Tl4SI2 in Pbam / r2SCAN+rVV10 / average volume per atom 36.8 Å³ per atom
V2GaN MAX phase / DFT (r2SCAN) / density 6.61 g/cm3 / energy above the convex hull of competing phases 7 meV/atom / crystal binding energy relative to isolated atoms 5.11 eV per atom / DOS at EF 0.68 per eV per atom